| formula | space group | functional | electron effective mass [m₀] |
|---|---|---|---|
| PdGeS3 | C2/m | r2SCAN+rVV10 | 0.54 |
| C11H12ClN | P21 | r2SCAN+rVV10 | 4.90 |
| GaTl2LiF6 | Fm-3m | DFT (r2SCAN) | 0.51 |
| Ag2SrF8 | I422 | DFT (r2SCAN) | 4.90 |